Compound & Symmetry & Functional & Remark & Highest phonon wavenumber at q = 0 (without LO–TO splitting) [1/cm] \\
\hline
monoclinic ScYTa2O8 & C2 & GGA-PBE & without LO-TO splitting & 789 \\
trigonal HgMgS2 & P3m1 & PBE+D3(BJ) & without LO-TO splitting & 335 \\